Ba3IrO5 (I4/mmm, no. 139) by r2SCAN -> density ρ 6.32 g/cc, decomposition energy (negative if stable) 81 meV/atom, cohesive energy per atom 5.26 eV per atom
CuAl2O4 (I41/amd), double counting: following, bands: r2scan, kelvin: 600 by r2SCAN+DMFT at 600 K -> share of the density of states projected onto magnetic ions at the poorer gap edge in dynamical mean-field theory (0 if there is no gap or a wide band sets it) 61 %
AgInI2(211) surface (I4/mcm, no. 140) by r2SCAN -> E_surf 0.09 J/m2
MoTe (R-3, no. 148) by r2SCAN+rVV10 -> total magnetic moment per atom 0.00 μB per atom